Simulation summary

According to transition-state theory on rev-vdW-DF2 on r²SCAN+rVV10 geometries, one Ne atom on free-standing graphene with a trivacancy (remark: not checked against measurements; assumes that the spin changes freely; rough, by a factor of ten or more; no tunnelling) has a decadic logarithm of the sheet penetration rate (s⁻¹ per opening, from free gas at 1 bar, 25 °C) of -42.1 and a decadic logarithm of the sheet penetration rate (s⁻¹ per opening, from free gas at 1 bar, 400 °C) of -15.3.
According to TASK on r²SCAN geometries, ZnO (P63mc) with Y on 1.39% of the Zn sites (5.9×10²⁰ cm⁻³) (periodic array of neutral dopants, at the undoped r2SCAN lattice, no spin-orbit coupling) (remark: not checked against measurements) has a free-electron count per dopant of 1.
According to rev-vdW-DF2, Ni(CH2CHCH2)2 on the Al-precovered (12.8 atoms nm⁻²), Al/Ni-terminated NiAl(110) surface (0.94 nm² of surface per periodic cell) (remark: the surface itself rearranges) has a q_Bader(ads) of -2.42 e, an adsorption-induced work function change of -0.49 eV and a highest harmonic vibrational frequency of the adsorbate of 3135 cm⁻¹.
According to optB88-vdW//rev-vdW-DF2, the reaction Cu(CH3CH(CH3)NC(CH3)NC(CH3)CH3)* → Cu* + CH3CH(CH3)NC(CH3)NC(CH3)CH3* on Al/Cu-terminated θ-CuAl2(101) (remark: this method puts whole depositions too far uphill) has a reaction energy for separately adsorbed reactants and products of -0.20 eV.
At the r²SCAN ΔSCF on r²SCAN+rVV10 geometries level, a Si atom (bonded to 4 H, and to O of the surface) of intact adsorbed SiH4 on clean m-ZrO2(-111) (surface coverage 0.75 nm⁻²) (remark: not checked against measurements; at best metastable, as a reacted form is lower) shows a Si 2p3/2 chemical shift referenced to the silicon atom bonded to 4 H in the free SiH4 molecule of -1.54 eV, an initial-state contribution to the Si 2p3/2 core-level shift relative to Si bonded to 4 H in gas-phase SiH4 of 0.41 eV and a screening term in ΔE_B(Si 2p3/2) relative to Si bound to 4 H in SiH4(g) of -1.95 eV.
At the r²SCAN ΔSCF on r²SCAN+rVV10 geometries level, an S atom (in F3S, which has no bond to the surface; bonded to 3 F) of reacted SF4 (split into F3S (with no bond to the surface) and F (on Hf)) on fluorinated m-HfO2(-111) at a coverage of 18.3 F atoms nm⁻² (surface coverage 0.76 nm⁻²) (remark: not checked against measurements; the surface is metastable, as it has a lower form; other products may be lower; less sure, as electrons probably drifted into a level that the hole pulls down) shows a S 2p3/2 chemical shift referenced to the sulfur atom bonded to 4 F in the free SF4 molecule of 0.68 eV and a screening term in ΔE_B(S 2p3/2) relative to S bound to 4 F in SF4(g) of -1.51 eV.
At the r²SCAN level, an O atom (bonded to 1 In and 2 Zn; 3.33 Å from the defect) at an O vacancy with one H 2.0 Å away (charge -1; as H on metal; the missing O was bonded to 1 In and 3 Zn; the metals nearest to the vacant site are In at 1.6 Å, Zn at 1.9 Å, Zn at 2.1 Å, Zn at 2.6 Å and Zn at 3.3 Å) in amorphous In-Zn oxide (In:Zn = 1:1) (remark: not checked against measurements; a learned potential made the glass; it may ionize in a larger cell; metals trap two of the electrons, and in HSE06 such forms are almost never as stable as charge +1; without the cell's charged background, about 0.2 eV higher per unit of positive charge; with the core hole its sign may differ) shows an initial-state O 1s core-level binding energy shift relative to the O average in the defect-free film of -0.69 eV and a defect-induced initial-state shift in the O 1s binding energy of the same atom of -0.33 eV.
At the rev-vdW-DF2 level, an ordered monolayer of the carboxylic acid C12H22O2 (R-COOH → RCOO* + H*, R = undec-10-enyl, H* on a surface anion) on clean GaN(10-10) surface (grafting density 2.43 molecules/nm², 2 per simulation cell) (remark: this kind of calculation missed its lab check; such tilts were far too large) shows a mean θ_tilt (tail axis to surface normal) of 64.5 degrees.